Calculated properties

formula	space group	functional	direction-averaged hole mass mh (harmonic mean) [m_0]
tetragonal RbLiCdS₂	I-4m2, #119	r²SCAN	0.892
rhombohedral MgAl₂Te₄	R-3m, #166	TASK	0.876